DFT results

Crystal	System	Method	Remark	Standard electrode potential vs SHE [V]
the aqueous half-reaction [MoCl(OH)3(H2O)2] + e⁻ ⇌ [MoCl(OH)3(H2O)2]⁻	-	ωB97M-V/SMD//B3LYP-D4 with no outer waters and a literature proton hydration energy	this method missed its lab check; the method's mean absolute error on like measurements is 0.49 V; a structure keeps a stray imaginary mode	-0.74
the aqueous half-reaction [CuF(H2O)5]⁺ + e⁻ ⇌ [CuF(H2O)2] + 3 H2O	-	r²SCAN-D4/SMD//B3LYP-D4 with no outer waters and a literature proton hydration energy	the same calculation in ωB97M-V/SMD missed its lab check; the method's mean absolute error on like measurements is 0.26 V	0.11
aqueous half-reaction [Co(NO3)(H2O)5]²⁺ + e⁻ ⇌ [Co(NO3)(H2O)5]⁺	ligand, in any protonation state: nitrate	LC-ωPBE-D3(BJ)/SMD//B3LYP-D4 with no outer waters and a literature proton hydration energy	the same calculation in ωB97M-V/SMD missed its lab check; the method's mean absolute error on like measurements is 0.44 V	2.54
aqueous half-reaction [MoO2(OH)2(H2O)] + H⁺ + e⁻ ⇌ [MoO(OH)3(H2O)]	-	ωB97M-V/SMD//B3LYP-D4 with 12 explicit outer waters	the method's mean absolute error on like measurements is 0.19 V	0.40
aqueous half-reaction [Cu(SO3)(H2O)3] + e⁻ ⇌ [Cu(SO3)(H2O)]⁻ + 2 H2O	ligand, in any protonation state: sulfite	PBE0-D3(BJ)/SMD//B3LYP-D4 with no outer waters and a literature proton hydration energy	the same calculation in ωB97M-V/SMD missed its lab check; the method's mean absolute error on like measurements is 0.38 V	0.24
aqueous half-reaction [SbOF2(OH)3]²⁻ + 2 H⁺ + 2 e⁻ ⇌ [SbF2(OH)3]²⁻ + H2O	-	LC-ωPBE-D3(BJ)/SMD//B3LYP-D4 with no outer waters	the same calculation in ωB97M-V/SMD missed its lab check; the method's mean absolute error on like measurements is 0.44 V	0.36
the aqueous half-reaction [RuF(OH)3(H2O)2] + e⁻ ⇌ [RuF(OH)3(H2O)2]⁻	-	r²SCAN-D4/SMD//B3LYP-D4 with 12 explicit outer waters	the method's mean absolute error on like measurements is 0.30 V	-0.10
the aqueous half-reaction [MoOF3(H2O)2] + H⁺ + e⁻ ⇌ [MoF3(OH)(H2O)2]	-	ωB97M-V/SMD//B3LYP-D4 with no outer waters	this method missed its lab check; the method's mean absolute error on like measurements is 0.49 V	-0.16